- Nb [Im-3m], H-N pair (interstitial H and interstitial N), 108-site supercell: PBEsol on rescaled r2SCAN geometries (remark: not checked against measurements; the interaction reaches far, so further shells and periodic images may matter; only an order of magnitude, with no vibrational entropy) log10 of the equilibrium association constant K = [XY]/([X][Y]) in dilute solution at 100 °C (pair and free-solute concentrations per host atom) 1.5, log10 of the equilibrium association constant K = [XY]/([X][Y]) in dilute solution at 400 °C (pair and free-solute concentrations per host atom) 1.2
- the reaction Ru(chd)* → Ru(cyclo[CH2CHCHCHCHCH])* + H* on Al/Ru-terminated RuAl(110), chd: 1,3-cyclohexadiene: optB88-vdW//rev-vdW-DF2 (remark: the same calculation in rev-vdW-DF2 missed its lab check; the barrier may be too low, as DFT didn't follow the whole path) forward barrier Ea,fwd, referenced to the adsorbed reactant 0.50 eV
- 4H-SiC [P6_3mc], Be substitutional on Si neighboring an Al substitutional on Si, minimum-energy configuration at every charge state: hybrid DFT (HSE06) (remark: the pair may not be bound; not checked against measurements) V_rel (q = -2, EF = VBM) 3.7 Å³, defect relaxation volume in charge state -2 at EF = E_CBM 2.9 Å³, strain derivative of the defect formation energy, dE_f/dε, for biaxial tension in the (001) plane, q = -2, EF at the VBM -42 meV/%, strain sensitivity of the defect formation energy under [100] uniaxial tensile stress, signed minimum over orientations (q = -2, Fermi level at VBM) -28 meV/%, upper limit over orientations of the formation energy vs. tensile strain slope, uniaxial stress along [100], charge -2, Fermi energy at the valence band edge -11 meV/%
- bromine-exchanged hydroxylated α-Al2O3(0001) (15.3 bridging OH nm⁻², 10.2 nm⁻² of them replaced by Br), surface unit cell of 1.37 nm²: r2SCAN+rVV10 (remark: a rebuilt layer, which a real surface needn't reach) mean length of the Br-Al bonds formed by added Br with Al coordination number 1 2.268 Å
- (001)-oriented LaNiO3/P4mm-KNbO3/LaNiO3 heterostructure with LaO-terminated electrodes under short-circuit boundary conditions, 17 cation planes thick, ending in NbO2, cubic perovskite LaNiO3 strained to fit the film, started as one domain, polarity named as it started: LDA on r2SCAN+rVV10 geometries (remark: not checked against measurements; the film split into two opposed domains, so its polarization and field are only means; sensitive to the k-mesh; carriers spilled into the film in r2SCAN+rVV10, so barriers and fields reflect a pinned band edge, not the interface; rough, as the potential in the film isn't linear) internal electric field along the film normal (positive along the polarization) -0.1 MV/cm
- stibnite Sb2S3 [Pnma], Zn on Sb's site, on the 4c site with 6 S neighbours at a mean 2.84 Å, with the pure elements as reservoirs: hybrid DFT (HSE06) (remark: not checked against measurements) midgap formation energy -0.64 eV, thermodynamically stable charge state at EF = E_VBM + Eg/2 -1 e, defect formation energy of the +1 charge state for EF at the valence band edge -0.94 eV, defect formation energy of the -1 charge state for EF at the valence band edge 0.28 eV
- amorphous Nb2O5, reaction Nb-O + NH3 → Nb-NH2 + H-O of one molecule with one Nb-O bond, at one 2.01 Å bond picked as typical, with the attacked Nb bonded to 5 O, and the leaving O to 3 Nb at angles of 105° and 124° to the bond: PBE0-D3(BJ) on r2SCAN+rVV10 geometries (remark: the same calculation in r2SCAN+rVV10 missed its lab check on reaction energies; a learned potential made the glass; other bonds change too; the search is unsure in glasses with a metal) E(product) − E(empty glass) − E(free molecule) 0.54 eV
- extra O atom at an interstitial site near the amorphous HfO2/amorphous In2O3 interface, 1.0 Å from interface 1 in the amorphous In2O3 layer, with 1 Hf and 2 In nearest neighbors at charge +2 versus 2 Hf and 2 In at charge -2: TASK (remark: one site in one model; shallow levels aren't counted; the defect moves or rebonds away from this site; its depth differs with its charge) equilibrium charge state for EF = E_VBM of a-In2O3 2 e, thermodynamically stable charge state for EF at the a-In2O3 CBM -2 e
- Si–Si scission by NH2O⁻(aq) at Si(OH)-Si in a Si(111) cluster model (corner site, H-terminated Si10 cage), 3 additional explicit H₂O, etchant at 1 mol L⁻¹, associative reaction path: ωB97M-V/SMD//B3LYP-D4 (remark: this method missed its lab check) activation free energy at 25 °C (largest rise from the reactants or any earlier minimum) 38.7 kJ/mol, log10 of the pseudo-first-order Eyring rate constant per bond in s⁻¹ at 25 °C and 1 mol/L etchant 6.0
- excess carbon atom in a-Ta50C25N25, in one cell, at the most stable site, with nearby atoms C 1.46, Ta 2.14, Ta 2.28, Ta 2.39, Ta 2.46, Ta 2.47, Ta 2.68 Å away, without zero-point energy: DFT (r2SCAN) (remark: not checked against measurements; a learned potential made the glass) Es at the most stable site per atom (diamond reference) -0.49 eV
- wurtzite GaN [P6_3mc], N vacancy neighboring an As substitutional on N, M_tot = 1 μ_B at q = +2, M_tot = 0 μ_B at q = +1: HISS (remark: one charge is never the lowest (negative U); such barriers missed their lab check, and real ones can be far lower) classical electron capture barrier at charge +2 from the configuration coordinate diagram 1.47 eV, Marcus-theory energy barrier to electron capture, initial charge +2 1.69 eV, Marcus barrier for hole capture in charge state +1 0.00 eV
- Al(C2H5)3 on the Al-precovered (14.3 atoms nm⁻²), Al/Co-terminated CoAl(110) surface, 0.91 nm² surface supercell: rev-vdW-DF2 (remark: this method missed its lab check on clean surfaces; an adsorbed state may be short-lived; it may split as it lands) chemisorption or physisorption energy (negative if bound) -1.66 eV, weakening of adsorption relative to the clean surface (positive if weaker) 0.04 eV
- clean monoclinic ZrO2(001) surface, etch step Cl2(g) → Cl (on 1 O and 2 Zr) + Cl (on 1 Zr) (Cl2 breaking its Cl-Cl bond), 1.07 nm² supercell: r2SCAN+rVV10 (remark: the surface is metastable, as it has a lower form) ZPE correction to the reactant adsorption energy 0.02 eV
- gas-phase formation of Sn(NH2)2Cl2 and HCl from Sn(NH2)Cl3 and NH3 by protonolysis: PW6B95-D3(BJ)//ωB97X-D3(BJ) (remark: the same calculation in ωB97M-V missed its lab check on activation energies; the saddle lies below the separated products) enthalpic barrier at 298 K from infinitely separated reactants along the singlet reaction path 44.1 kJ/mol
- cubic InP (indium phosphide) [F-43m], brittle cleavage parallel to the (111) crystallographic plane, cleaved between atomic layers 2.56 Å apart, one surface In-terminated and the other P-terminated: DFT (r2SCAN) unrelaxed E_sep (opening δ = 1.4 Å) 1.782 J m⁻², unrelaxed E_sep (opening δ = 1.9 Å) 2.195 J m⁻², unrelaxed E_sep (opening δ = 2.6 Å) 2.458 J m⁻², unrelaxed E_sep (opening δ = 3.6 Å) 2.572 J m⁻²
- Ag at the Σ13 (510) symmetric tilt boundary with a [001] tilt axis in bcc molybdenum, segregant areal density 1.32 nm^-2: DFT (r2SCAN) (remark: this method missed its lab check) segregation energy at the most stable site, relative to the most stable site in bulk Mo (negative = bound) -1.19 eV
- wurtzite Al0.75Sc0.25N with Si on 6.25% of the cation sites and compensating vacancies on 2.08% of the cation sites, (0001) film at -2% biaxial strain, one quasi-random Al32Sc12Si3N48 cell, lowest unconstrained path found for polarization reversal in 48 formula units: HSE06 on r2SCAN+rVV10 geometries calculated Eg (at the transition state) 3.9 eV
- InAlP2 in the P-4m2 structure with 6.25% substitution of Al by C (6.8×10²⁰ cm⁻³), ordered alloy, periodic neutral dopants, undoped r2SCAN lattice, site symmetry m, no SOC: DFT (r2SCAN) (remark: not checked against measurements; another form is close in energy, and other methods may prefer it) shift on doping of the fourth-lowest level into which the conduction band edge splits (minority spin) 0.182 eV, spectral weight of the fourth-lowest level into which the conduction band edge splits (minority spin) 26 %
- amorphous indium gallium zinc oxide with an atomic ratio of In:Ga:Zn = 4:1:1, O atom (bonded to 3 In; 3.25 Å from the defect) at an O vacancy with one H 4.2 Å away (charge -1; as H on metal; the missing O was bonded to 1 In and 2 Ga; the metals nearest to the vacant site are Zn at 1.7 Å, In at 1.8 Å, In at 2.3 Å, In at 2.4 Å and Ga at 3.5 Å): HSE06 on r2SCAN geometries (remark: such values missed their lab check; a learned potential made the glass; metals trap two of the electrons, and in HSE06 such forms are almost never as stable as charge +1) nuclear quadrupole coupling constant C_Q of ¹⁷O 5.49 MHz
- P42/nmc HfO2 containing 3.12 cation% Al, 3.12 cation% Y and compensating vacancies on 1.56% of O sites, relaxed lattice parameters and positions (zero stress), one Hf30AlYO63 SQS, no configurational averaging: DFT (PBEsol) (remark: the same calculation in r2SCAN+rVV10 missed its lab check; the tetragonal cell is distorted, and is tetragonal only on average) direction-averaged clamped-strain static permittivity 31.5, lowest principal low-frequency permittivity at constant strain, electronic plus ionic 19.8, intermediate principal value of the clamped static dielectric tensor 36.1, largest principal static relative permittivity ε^S 38.7
- Co substituting for Si at the (113) twin boundary in C54 TiSi2, solute coverage 1.4 nm⁻², axes a < b < c: DFT (PBEsol) (remark: not checked against measurements) most-stable-site segregation energy, bulk TiSi2 same-site reference, negative when bound -2.61 eV
- the aqueous cleavage of the Ge-Si bond of GeH2(SiH3)-SiH3 (a cluster model of SiGe) by HF, 6 further explicit waters, etchant at 1 mol/L, direct path with no adduct: ωB97M-V/C-PCM//B3LYP-D4 (remark: this method missed its lab check; ωB97M-V's barriers for Ge and SiGe are far above those from measured etch rates) activation free energy at 25 °C (largest rise from the reactants or any earlier minimum) 178.3 kJ/mol, log10 of the pseudo-first-order Eyring rate constant per bond in s⁻¹ at 25 °C and 1 mol/L etchant -18.4
- MoTe2 (2H polytype, P63/mmc) containing 2.6×10²⁰ Br atoms per cm³ on 1% of its Te lattice sites, layered bulk, q = 0 dopants in a periodic supercell, cell fixed at the host r2SCAN+rVV10 lattice, dopant site m, spin-orbit coupling not included: r2SCAN on r2SCAN+rVV10 geometries (remark: not checked against measurements; another form is close in energy, and other methods may prefer it) conduction band velocity renormalization v/v_undoped at the nominal Fermi level for one electron per dopant (corrected for Brillouin-zone folding) 0.98, conduction-band unfolding weight at the nominal Fermi energy for one electron per impurity 94 %, fraction of conduction-band weight on bromine at the level one electron per dopant would fill to 0.2 %, wavefunction weight of the undoped conduction band on the replaced atom, at the nominal Fermi level for one electron per impurity atom 0.2 %
- Rh atom inserted into amorphous Nb2O5, mean over the most stable site of each cell: HSE06 on r2SCAN geometries (remark: not checked against measurements; a learned potential made the glass) (3+/+) thermodynamic transition level above the valence band edge 2.82 eV, (+/−) thermodynamic transition level above the valence band edge 3.56 eV
- interstitial H in the near-interface region of the HfO2/GaAs(110) system, 5.4 Å into the amorphous HfO2 from interface 1, the upper (110) face of GaAs against HfO2, bonded to 1 O at charge +1, bonded to 2 Hf at charge -1: DFT (r2SCAN) (remark: one site in one model; the H stays a proton, with its electrons on the stack's own atoms; the same calculation in HSE06 missed its lab check) effective correlation energy U for defect charge q = 0 -2.97 eV
- single Co adatom on α-cristobalite SiO2(101) with 2.4 OSiMe3 and 2.4 OH per nm², adsorbed without reacting with the surface: HSE06+D3(BJ)//r2SCAN+rVV10 (remark: the same calculation in r2SCAN+rVV10 missed its lab check; may include a change of the surface itself; an atom lies within the surface) binding energy relative to the free atom (positive = bound) 0.59 eV
- bare Si0.5Ge0.5(100), with buckled dimers (p(2×2)), C atom (bonded to 2 H and C, and to Ge of the surface) of intact adsorbed C2H4, coverage 0.82 per nm²: HSE06 ΔSCF on r2SCAN+rVV10 geometries (remark: not checked against measurements; one random arrangement of the alloy) C 1s binding energy shift relative to C bonded to 2 H and C in gas-phase C2H4 -2.07 eV
- monoclinic HfO2 [P2_1/c], Sn substitutional on Hf neighboring a N substitutional on O, charge 0, spin 1/2, on the O site with 3 Hf at a mean 2.08 Å, about C1 symmetry, nucleus: O with 4 Hf at 2.13 to 2.25 Å, 2.98 Å from the atom with the most spin: PBEsol on HSE06 geometries (remark: this charge is never the stable one) ¹⁷O A_iso -3.74 MHz, A_dip(¹⁷O) (A∥ = A_iso + 2A_dip) -2.56 MHz, ¹⁷O quadrupolar coupling constant CQ -0.71 MHz, Voronoi spin population of the atom 0.016 electrons
- non-crystalline Ga-Zn oxide of metal composition Ga:Zn = 2:1, Ga atom (bonded to 4 O at 1.80 to 1.93 Å), pristine, quenched model 7: HSE06 on r2SCAN geometries (remark: such values missed their lab check; a learned potential made the glass) ⁷¹Ga quadrupolar coupling constant C_Q -18.3 MHz
- a-In2O3, In atom (bonded to 5 O; 3.74 Å from the defect) at interstitial H (charge -1; as a hydroxyl; nearest metals In at 2.5 Å, In at 2.6 Å, In at 2.8 Å, In at 2.9 Å and In at 3.0 Å): LAK on r2SCAN geometries (remark: such values missed their lab check, which had only other elements; a learned potential made the glass; it may ionize in a larger cell; metals trap two of the electrons, and in HSE06 such forms are almost never as stable as charge +1; includes a lasting rearrangement of the glass) ¹¹⁵In quadrupolar coupling constant C_Q 161 MHz
- amorphous In-Ga oxide (In:Ga = 1:1), O atom (neighbours Ga at 1.94 Å (which has 4 O), Ga at 1.97 Å (5 O), In at 2.04 Å (4 O)), defect-free, quenched sample 7, 1 eV broadening, energy scale calibrated to ZnO's measured peak: LAK with a full core hole on r2SCAN geometries (remark: not checked against measurements; a learned potential made the glass) absolute height of the 1st of 3 peaks in the oxygen K-edge absorption spectrum 0.40 Mb, O K-edge XAS peak cross-section (peak 2 of 3) 0.90 Mb, absolute height of the 3rd of 3 oxygen K-edge absorption peaks 0.80 Mb
- non-crystalline In-Ga oxide of metal composition In:Ga = 3:1, O atom (bonded to 3 In; 2.56 Å from the defect) at an O vacancy (charge +2; the missing O was bonded to 4 In; nearest metals In at 2.2 Å, In at 2.4 Å, In at 2.7 Å, In at 2.7 Å and In at 3.3 Å): HSE06 on r2SCAN geometries (remark: such values missed their lab check; a learned potential made the glass; includes a lasting rearrangement of the glass) nuclear quadrupole coupling constant C_Q of ¹⁷O 5.55 MHz